Q: What does ωB97X-D3(BJ) give for the reactant complex (RC) of the protolysis TaH3F2(g) + H2(g) → TaH4F(g) + HF(g) (singlet)?
A: The Ta-F distance (bond that the reaction breaks) is 1.86 Å, the Ta-F Mayer bond order (bond that the reaction breaks) is 1.06, the H-H distance (bond that the reaction breaks) is 0.77 Å, the H-H Mayer bond order (bond that the reaction breaks) is 0.88, the Ta-H distance (bond that the reaction forms) is 2.43 Å and the Ta-H Mayer bond order (bond that the reaction forms) is 0.10.